DFT results

PBE predicts that AlB2-type YB2 ((10-10) in-plane biaxial strain of -0.75%) has a density of states within about 0.2 eV of the Fermi level of 0.318 states/eV per atom and a mean Fermi velocity of 6.036 10⁵ m/s.
PBE+D3(BJ) predicts that CdZn2Sb2 (P-3m1) has a density of states within about 0.2 eV of the Fermi level of 0.260 states/eV per atom.
LDA predicts that Ti2RuAl (Fm-3m) has a density of states within about 0.2 eV of the Fermi level of 0.941 states/eV per atom and a mean Fermi velocity of 2.296 10⁵ m/s.
WC gives VNbCN (R3m, #160) a density of states within about 0.2 eV of the Fermi level of 0.422 states/eV per atom and a mean Fermi velocity of 4.670 10⁵ m/s.
AM05 predicts that ScAuGe (P6_3mc, #186) (ε_biax = -4.5% in the (0001) plane, all other strains zero) (remark: doubtful) has a density of states within about 0.2 eV of the Fermi level of 0.190 states/eV per atom.
r2SCAN predicts that NbRe (Cmme, #67) has a density of states within about 0.2 eV of the Fermi level of 0.756 states/eV per atom, a mean Fermi velocity of 5.283 10⁵ m/s, a Drude plasma energy (mean over directions) of 6.705 eV and a resistivity times mean free path, ρλ (mean over directions) of 7.198 10⁻¹⁶ Ω m².
r2SCAN gives alpha-LaC2 (ε_biax = +2.4% in the (001) plane, all other strains zero) a density of states within about 0.2 eV of the Fermi level of 0.345 states/eV per atom, a mean Fermi velocity of 7.259 10⁵ m/s, a Drude plasma energy (mean over directions) of 5.523 eV, a Drude plasma energy (in the basal plane) of 4.977 eV, a Drude plasma energy (along c) of 6.479 eV and a resistivity times mean free path, ρλ (mean over directions) of 13.27 10⁻¹⁶ Ω m².
PBEsol gives LiIr (P-6m2) a density of states within about 0.2 eV of the Fermi level of 0.642 states/eV per atom, a shear modulus (Hill average) of 67.17 GPa, a Young's modulus (Hill average) of 176.6 GPa, an elastic constant C11 of 418.7 GPa, an elastic constant C12 of 207.1 GPa and an elastic constant C13 of 26.43 GPa.
PBEsol predicts that MnP-type PdSi has a density of states within about 0.2 eV of the Fermi level of 0.238 states/eV per atom, a shear modulus (Hill average) of 67.08 GPa, a Young's modulus (Hill average) of 178.1 GPa, a Poisson's ratio (Hill average) of 0.327, a longitudinal speed of sound in a polycrystal of 5.832 km/s and a transverse speed of sound in a polycrystal of 2.955 km/s.
LDA predicts that rutile IrO2 (P = 3 GPa) has a density of states within about 0.2 eV of the Fermi level of 0.460 states/eV per atom.
r2SCAN gives shandite-type Ni3Sn2S2 (R-3m) (-1.2% uniaxial strain along [0001]) a density of states within about 0.2 eV of the Fermi level of 0.420 states/eV per atom, an energy relative to the unstrained cell of 1.072 meV/atom and a uniaxial stress, positive in tension of -1.791 GPa.
PBE predicts that LaNi2P2 (I4/mmm, #139) has a density of states within about 0.2 eV of the Fermi level of 0.358 states/eV per atom.